DFT results

compound, space group, case, theory, remark, "EFS(H2O dissociation, adjacent fragments, r²SCAN) [eV]"
tetragonal ordered Hf0.5Ti0.5N (001) surface, "P4/mmm, #123", -, r2SCAN meta-GGA, "on the TiN side of (001), O next to Ti, H to N", -1.07
rhombohedral Co3Mn4 (11-20) surface, "R-3, #148", -, r2SCAN meta-GGA, "on (11−20), next to Co and Mn", -2.00
hexagonal Ga3Ti5Mg (10-10) surface, "P63/mcm, #193", -, r2SCAN meta-GGA, "on the Ti2Ga side of (10−10), O next to Ti, H to Ga and Ti", -2.59
monoclinic Ga3Ni2Sr3 (001) surface, "C2/m, #12", -, r2SCAN meta-GGA, "on the Sr side of (001), O next to Sr, H to Ni", -2.59
monoclinic Al2Ga2Mn3 (112) surface, "C2/m, #12", -, r2SCAN meta-GGA, "on (112), next to Al and Mn", -1.00
hexagonal RuCo3Sc2 (0001) surface, "P63/mmc, #194", -, r2SCAN meta-GGA, "on (0001), next to Ru and Sc", -2.66
monoclinic YLa4Te7 (001) surface, "C2/m, #12", -, r2SCAN meta-GGA, "on the second side of (001), O next to La, H to Te", -1.06
NbPt3, Pmmn, (010) surface, r2SCAN meta-GGA, "on (010), O next to Nb, H to Pt", -1.51
tetragonal Ti4N5 (001) surface, "I4/m, #87", -, r2SCAN meta-GGA, "on (001), O next to Ti, H to N", -1.11
tetragonal In3Rh4Mn (100) surface, "P4/mmm, #123", -, r2SCAN meta-GGA, "on the MnRh2In side of (100), O next to In, Mn and Rh, H to Mn and Rh", -1.04
Y3Zr2N4, P-3m1, (0001) surface, r2SCAN meta-GGA, "on (0001), next to Y", -3.73
tetragonal Al8Fe4Y (100) surface, "I4/mmm, #139", -, r2SCAN meta-GGA, "on the Al side of (100), nearest to Al and Fe", -1.23